Formula & System & Method & Remark & Bader electron transfer ΔN (defect → bottom-electrode atoms) & Excess Bader electron count due to the defect, summed over the top electrode's own atoms & q_Bader of the moved O [e] & Depth of the moved O beyond the electrode's first metal plane [Å] \\
\hline
a shorted capacitor of polar (Pca21) ZrO2 (001) between Pt(110) electrodes & 8 cation planes thick, fcc Pt strained to fit the film, abrupt single-domain model, polarization counted from cubic fluorite, polarized from bottom to top, with one O moved from the film's outermost layer into the electrode at the top interface, one per 80 Å², neutral cell & r2SCAN+rVV10 & not checked against measurements; the electrode is strained by up to 5.3%; an electrode reconstructed; the defect may be spread over several sites & 0.00 & 0.27 & -0.74 & 1.97 \\